DFT results

wurtzite GaN (P63mc), Cd on Ga's site next to Sn on Ga's site, charge +1, spin 1/2, about Cs symmetry, nucleus: Ga with 4 N at 1.94 to 1.95 Å, 4.35 Å from the atom with the most spin, mean of 2 alike / r2SCAN on HSE06 geometries / quadrupole coupling eQVzz/h of ⁶⁹Ga: 2.77 MHz / net spin on the atom (in its Voronoi cell): 0.000 electrons